Simulation summary

## Al3TlAs4 (space group I-42m, tetragonal)
r2SCAN+rVV10 results
bulk modulus: 70 GPa

## In9Ag2Eu3 (space group Immm, orthorhombic)
r2SCAN results
bulk modulus: 51 GPa

## Ru5CrB12 (space group P-62m, hexagonal)
r2SCAN results
bulk modulus: 311 GPa

## SnGa2ZnP4 (space group I-4, tetragonal)
r2SCAN results
bulk modulus: 81 GPa

## MoWS4 (space group P-6m2, hexagonal)
r2SCAN+rVV10 results
bulk modulus: 59 GPa

## GaZn3AsS3 (space group Pmm2, orthorhombic)
r2SCAN+rVV10 results
bulk modulus: 78 GPa

## Cu3GeS4 (space group I-42m, tetragonal)
r2SCAN+rVV10 results
bulk modulus: 91 GPa

## K6Na6WO6 (space group R-3)
r2SCAN results
bulk modulus: 10 GPa

## Mo8Ta3Sc9Ge4Si12 (space group Pm, monoclinic)
r2SCAN results
bulk modulus: 163 GPa

## La4Bi2Sb (space group I-42d)
PBEsol results
bulk modulus: 57 GPa

## AgLu2AsTe2 (space group R-3m, rhombohedral)
r2SCAN+rVV10 results
bulk modulus: 66 GPa

## Rh2MnAl (space group Fm-3m)
r2SCAN results
bulk modulus: 198 GPa

## Be2Ti4C5 (space group P-3m1, trigonal)
r2SCAN results
bulk modulus: 251 GPa

## AlCa3Sb3 (space group Pnma, orthorhombic)
r2SCAN+rVV10 results
bulk modulus: 43 GPa
measured: bulk modulus 39.1 GPa (speed of sound)

## As4S3 (space group R3m, rhombohedral)
r2SCAN+rVV10 results
bulk modulus: 12 GPa
measured: As4S3 (β, Pnma): bulk modulus 17 GPa (298 K, isothermal)

## NaLi2YP2 (space group P-3m1)
r2SCAN+rVV10 results
bulk modulus: 53 GPa

## skutterudite RhSb3
r2SCAN results
bulk modulus: 97 GPa
measured: bulk modulus 95 GPa (skutterudite)

## B4O3N2 (space group P1, triclinic)
r2SCAN+rVV10 results
bulk modulus: 93 GPa

## TaNa2N2 (space group R-3m, rhombohedral)
r2SCAN+rVV10 results
bulk modulus: 77 GPa

## NbHf2C3 (space group P-3m1, trigonal)
r2SCAN results
bulk modulus: 269 GPa

## LiCu3Tc6Te3S8 (space group R-3c)
r2SCAN results
bulk modulus: 40 GPa

## BiCuBa2 (space group Fm-3m, cubic)
r2SCAN+rVV10 results
bulk modulus: 31 GPa

## Pd2I3Br (space group P-4)
r2SCAN results
bulk modulus: 15 GPa

## Cu3Ti (space group P4/nmm, tetragonal)
r2SCAN results
bulk modulus: 150 GPa

## HgOs5Ti4Hf2 (space group P4/mmm, tetragonal)
PBEsol results
bulk modulus: 204 GPa

## MnNiCu2O4 (space group C2/c, monoclinic)
r2SCAN results
bulk modulus: 167 GPa

## Pd3ZnIn4 (space group Im-3m)
r2SCAN+rVV10 results
bulk modulus: 115 GPa

## BeZr3SiB4 (space group P-6, hexagonal)
r2SCAN results
bulk modulus: 199 GPa

## GaIn2Ni3 (space group P6/mmm, hexagonal)
r2SCAN results
bulk modulus: 124 GPa

## SnPo (space group P63/mmc, hexagonal)
r2SCAN+rVV10 results
bulk modulus: 42 GPa

## TaBeTe (space group Cmcm, orthorhombic)
r2SCAN results
bulk modulus: 44 GPa

## Ti5SiSb2 (space group I4/mcm, tetragonal)
r2SCAN results
bulk modulus: 131 GPa